Compound & System & Method & Remark & Lower limit of log10(uptake rate on TiN(100) / uptake rate on SiO2) at 150 °C & Lower limit of log10(uptake rate on TiN(100) / uptake rate on SiO2) at 250 °C & Lower limit of log10(uptake rate on TiN(100) / uptake rate on SiO2) at 350 °C & Upper bound on log10(r_TiN(100)/r_SiO2) at 150 °C & Upper bound on log10(r_TiN(100)/r_SiO2) at 250 °C & Upper bound on log10(r_TiN(100)/r_SiO2) at 350 °C \\
\hline
bare TiN(100) surface versus an amorphous SiO2 surface with 4.1 OH per nm² & initial uptake of (1-ethyl-1,4-cyclohexadiene)(ethylbenzene)ruthenium after the inhibitor acetylacetone (enol) (100 Pa; a full layer wherever it stays), precursor at 10 Pa & transition-state theory on r²SCAN+rVV10 (no better than guessing on published processes) & this method missed its lab check on sticking probabilities; first steps on ideal surfaces, not a film's selectivity; one patch of a glass that a learned potential made; the limits are for a further step that takes 1 s or no time; the reference surface relaxed to a lower form; the slab has a lower form; this approach missed its lab check on selectivity; uptake on SiO2 is rough; uptake on TiN(100) may be too low & -59.3 & -48.8 & -41.0 & -55.0 & -41.6 & -33.5 \\